First-principles data

| Crystal | Case | Functional | d(Zr–F) [Å] |
|---|---|---|---|
| [ZrF6]²⁻ in aqueous solution | octahedral structure, 2S + 1 = 1 | B3LYP-D4/C-PCM with no outer waters | 2.033 |